Computed values

Compound	Symmetry	Functional	Static relative permittivity
Nd<sub>2</sub>SiO<sub>4</sub>Se	Pbcm	r²SCAN	20.7
Al<sub>2</sub>La<sub>6</sub>GeS<sub>14</sub>	P3	r²SCAN	16.7